Simulation summary

| Formula | Symmetry | Functional | Result |
|---|---|---|---|
| rhombohedral Hg2O6PbTe | R-3, No. 148 | r2SCAN | electric field gradient Vzz at Pb 1.72 ×10²¹ V/m²; electric field gradient Vzz at Hg 46.8 ×10²¹ V/m²; Hg-site field-gradient asymmetry parameter 0.00; Hg quadrupolar coupling constant CQ (absolute value) 438 MHz; highest zero-field quadrupole resonance frequency of the Hg nuclei 219 MHz |
| tetragonal MoPd5Au4 intermetallic | P4/mmm, No. 123 | r2SCAN | electric field gradient Vzz at Mo 2.20 ×10²¹ V/m²; Mo quadrupolar coupling constant CQ (absolute value) 1.17 MHz |
| Y2NiPt | Pmc21 | r2SCAN | electric field gradient Vzz at Pt 18.7 ×10²¹ V/m²; Pt-site field-gradient asymmetry parameter 0.87 |
| alpha-mercurous molybdate | - | r²SCAN+rVV10 | electric field gradient Vzz at Hg -45.4 ×10²¹ V/m²; Hg-site field-gradient asymmetry parameter 0.20; Hg quadrupolar coupling constant CQ (absolute value) 425 MHz; highest zero-field quadrupole resonance frequency of the Hg nuclei 214 MHz |
| tetragonal AsFeORa | P4/nmm, No. 129 | r2SCAN | electric field gradient Vzz at Ra 6.16 ×10²¹ V/m²; Ra-site field-gradient asymmetry parameter 0.05; electric field gradient Vzz at Fe 3.57 ×10²¹ V/m²; Fe-site field-gradient asymmetry parameter 0.00; electric field gradient Vzz at As -4.14 ×10²¹ V/m²; As-site field-gradient asymmetry parameter 0.01 |
| tetragonal MgHfIr2 intermetallic | P4/mmm, No. 123 | r2SCAN | electric field gradient Vzz at Ir -13.1 ×10²¹ V/m²; Ir-site field-gradient asymmetry parameter 0.00; Ir quadrupolar coupling constant CQ (absolute value) 259 MHz; highest zero-field quadrupole resonance frequency of the Ir nuclei 130 MHz |
| orthorhombic lithium gold sulfide LiAuS | Fddd, No. 70 | r2SCAN | electric field gradient Vzz at Au -48.5 ×10²¹ V/m²; Au-site field-gradient asymmetry parameter 0.26 |
| ZrAu2Zn3 | P6/mmm | r2SCAN | electric field gradient Vzz at Au -10.4 ×10²¹ V/m²; Au-site field-gradient asymmetry parameter 0.00 |
| triclinic barium mercury tin chloride BaHgSn2Cl8 | P-1, No. 2 | r²SCAN+rVV10 | electric field gradient Vzz at Hg -51.5 ×10²¹ V/m²; Hg-site field-gradient asymmetry parameter 0.19 |
| BaLa2Ir | R-3m | r2SCAN | electric field gradient Vzz at Ba -3.31 ×10²¹ V/m²; Ba quadrupolar coupling constant CQ (absolute value) 18.9 MHz; highest zero-field quadrupole resonance frequency of the Ba nuclei 9.45 MHz |
| defect chalcopyrite Al2HgS4 | - | r2SCAN | electric field gradient Vzz at Hg 9.06 ×10²¹ V/m²; Hg-site field-gradient asymmetry parameter 0.00; Hg quadrupolar coupling constant CQ (absolute value) 84.8 MHz; highest zero-field quadrupole resonance frequency of the Hg nuclei 42.4 MHz |
| hexagonal radium osmium oxide RaOsO3 | P6_3/mmc, No. 194 | r2SCAN | electric field gradient Vzz at Os 15.9 ×10²¹ V/m²; Os-site field-gradient asymmetry parameter 0.00; Os quadrupolar coupling constant CQ (absolute value) 331 MHz; highest zero-field quadrupole resonance frequency of the Os nuclei 165 MHz |
| orthorhombic Y2PtCu intermetallic | Pmc2_1, No. 26 | r2SCAN | electric field gradient Vzz at Pt -21.2 ×10²¹ V/m²; Pt-site field-gradient asymmetry parameter 0.75 |
| orthorhombic IrCu5Zn6 intermetallic | Cmmm, No. 65 | r2SCAN | electric field gradient Vzz at Ir -4.87 ×10²¹ V/m²; Ir-site field-gradient asymmetry parameter 0.04; Ir quadrupolar coupling constant CQ (absolute value) 96.2 MHz; highest zero-field quadrupole resonance frequency of the Ir nuclei 48.1 MHz |
| orthorhombic radium yttrium gold selenide RaYAuSe3 | Cmcm, No. 63 | r²SCAN+rVV10 | electric field gradient Vzz at Ra -5.46 ×10²¹ V/m²; electric field gradient Vzz at Au -8.33 ×10²¹ V/m²; Au-site field-gradient asymmetry parameter 0.75 |
| WRh2Ir | Amm2 | r2SCAN | electric field gradient Vzz at Ir 5.19 ×10²¹ V/m²; Ir-site field-gradient asymmetry parameter 0.96; Ir quadrupolar coupling constant CQ (absolute value) 102 MHz; highest zero-field quadrupole resonance frequency of the Ir nuclei 58.5 MHz |
| monoclinic platinum tin antimonide PtSnSb | P2_1/c, No. 14 | r2SCAN | electric field gradient Vzz at Pt 16.9 ×10²¹ V/m²; Pt-site field-gradient asymmetry parameter 0.56 |
| orthorhombic LaPt2Zn intermetallic | Pmmn, No. 59 | r2SCAN | electric field gradient Vzz at Pt 21.3 ×10²¹ V/m²; Pt-site field-gradient asymmetry parameter 0.07 |
| tetragonal NiCu2Au intermetallic | I4/mmm, No. 139 | r2SCAN | electric field gradient Vzz at Au 5.48 ×10²¹ V/m²; Au-site field-gradient asymmetry parameter 0.00; Au quadrupolar coupling constant CQ (absolute value) 72.5 MHz; highest zero-field quadrupole resonance frequency of the Au nuclei 36.2 MHz |
| hexagonal Au2InGa2 intermetallic | P6_3/mmc, No. 194 | r2SCAN | electric field gradient Vzz at Au -13.7 ×10²¹ V/m²; Au-site field-gradient asymmetry parameter 0.00; Au quadrupolar coupling constant CQ (absolute value) 181 MHz; highest zero-field quadrupole resonance frequency of the Au nuclei 90.4 MHz |
| rhombohedral cerium osmium phosphide CeOsP2 | R-3m, No. 166 | r2SCAN | electric field gradient Vzz at Os 8.01 ×10²¹ V/m²; Os-site field-gradient asymmetry parameter 0.00; Os quadrupolar coupling constant CQ (absolute value) 167 MHz; highest zero-field quadrupole resonance frequency of the Os nuclei 83.3 MHz |
| Rb2Hg2Te2S | C2/m | r²SCAN+rVV10 | electric field gradient Vzz at Hg 21.4 ×10²¹ V/m²; Hg-site field-gradient asymmetry parameter 0.12 |
| YRhAu2 | P4/mmm | r2SCAN | electric field gradient Vzz at Au 12.7 ×10²¹ V/m²; Au-site field-gradient asymmetry parameter 0.96 |
| monoclinic Ta6Mo2Os intermetallic | C2/m, No. 12 | r2SCAN | electric field gradient Vzz at Os 5.23 ×10²¹ V/m²; Os-site field-gradient asymmetry parameter 0.08 |
| La2Cu4AuSi3 | P-4m2 | r2SCAN | electric field gradient Vzz at Au 26.1 ×10²¹ V/m²; Au-site field-gradient asymmetry parameter 0.00 |
| trigonal actinium hafnium iridium oxide AcHfIrO6 | P312, No. 149 | r2SCAN | electric field gradient Vzz at Ir 21.7 ×10²¹ V/m²; Ir-site field-gradient asymmetry parameter 0.08; Ir quadrupolar coupling constant CQ (absolute value) 429 MHz; highest zero-field quadrupole resonance frequency of the Ir nuclei 215 MHz |
| hexagonal zirconium gold antimonide Zr6AuSb2 | P-62m, No. 189 | r2SCAN | electric field gradient Vzz at Au 11.0 ×10²¹ V/m²; Au-site field-gradient asymmetry parameter 0.00; Au quadrupolar coupling constant CQ (absolute value) 146 MHz; highest zero-field quadrupole resonance frequency of the Au nuclei 73.1 MHz |
| tetragonal lanthanum gold oxide La2AuO4 | I4/mmm, No. 139 | r2SCAN | electric field gradient Vzz at Au 33.0 ×10²¹ V/m²; Au-site field-gradient asymmetry parameter 0.00 |
| tetragonal silver gold tin sulfide Ag2AuSnS4 | I-42m, No. 121 | r2SCAN | electric field gradient Vzz at Au 6.99 ×10²¹ V/m²; Au-site field-gradient asymmetry parameter 0.00; Au quadrupolar coupling constant CQ (absolute value) 92.5 MHz; highest zero-field quadrupole resonance frequency of the Au nuclei 46.2 MHz |
| K2Hg(SeO3)2 | R-3m | r2SCAN | electric field gradient Vzz at Hg -8.64 ×10²¹ V/m²; Hg-site field-gradient asymmetry parameter 0.00 |
| tetragonal WPt2Ag intermetallic | P4/mmm, No. 123 | r2SCAN | electric field gradient Vzz at W 3.28 ×10²¹ V/m²; electric field gradient Vzz at Pt 4.19 ×10²¹ V/m²; Pt-site field-gradient asymmetry parameter 0.00 |
| tetragonal Ca2AuIn7 intermetallic | P-4m2, No. 115 | r2SCAN | electric field gradient Vzz at Au -12.3 ×10²¹ V/m²; Au-site field-gradient asymmetry parameter 0.00 |